We ran HSE06 on In4 Se8 Sn1 (R3m, No. 160) and found that its calculated direct band gap is 0.58 eV and its calculated band gap with SOC is 0.40 eV.
When Fe1 Ni4 Zn3 (P4/mmm, No. 123) is calculated with r²SCAN, the rigidity modulus is 64 GPa and the Young's modulus is 171 GPa.
We ran r²SCAN on Fe1 Li3 O7 Si2 (P6₃, No. 173) and found that its density ρ is 3.01 g/cm3, its signed distance to the hull of all other phases (positive above) is 53 meV/atom and its E_coh is 5.49 eV per atom.
When Fe3Al8 (C2/c) is calculated with r²SCAN, the density ρ is 4.27 g/cm3, the signed distance to the hull of all other phases (positive above) is 10 meV/atom, the E_coh is 4.11 eV per atom and the D(E_F) is 0.25 per eV per atom.